Computed values

Q: What does r2SCAN+U give for Mn3OF5 (C2/m)?
A: The incompressibility is 101 GPa.